DFT results

ScCuO$_{2}$ (P$\bar{6}$m2) by TPSS -> computed bandgap energy 0.0 eV; vs experiment: ScCuO2 (phase not stated): optical gap 3.3 eV
TaHf (R$\bar{3}$m) by PBEsol -> D$_{calc}$ 15.12 g cm⁻³, average nearest-neighbor distance 3.033 Å, unit cell dimension a 3.033 Å, cell length c 14.87 Å, ⟨d⟩ from the Hf site to its 12 NNs 3.033 Å
Co$_{9}$VTiHf (R3m) by PBE -> enthalpy of formation -0.2 eV atom⁻¹
wurtzite ZnO (P63mc) by revPBE+D3 -> frequency of the lowest Γ-point optical mode (negative values denote imaginary frequencies) 98.85 cm⁻¹
SiGe7 (Cm), -1% biaxial strain in the (010) plane by Tersoff (force field) -> energy relative to the unstrained structure 2.539 meV per atom, mean biaxial stress (tension positive) -1.858 GPa
Ga$_{2}$S$_{2}$Se (P$\bar{3}$m1), at the lattice parameters of Sc$_{2}$S$_{2}$Se by r2SCAN+rVV10 -> DOS within ~0.2 eV of E$_{F}$ 0.348 states/eV per atom
GeSi$_{2}$C$_{3}$ (P6$_{3}$mc) by PBEsol -> computed smallest direct gap 2.997 eV
CsGeFI$_{2}$ (P4/mmm) by r2SCAN -> volume 34 A^3/atom
SnSi$_{5}$ (P3m1) by GFN1-xTB (tight binding) -> volume 23 A^3/atom
W$_{4}$TaGeSi$_{9}$ (I4mm) by PET-OMAD-S (machine-learned potential) -> compression modulus 203 GPa
perovskite-type Rh$_{3}$LuB by PBEsol -> DOS within ~0.2 eV of E$_{F}$ 0.669 states/eV per atom
GaAlP2 (P-4m2), on the lattice of GaAlAs2 by PBE+D3(BJ) (remark: without LO-TO splitting) -> highest-frequency Γ mode without LO–TO splitting 378 cm⁻¹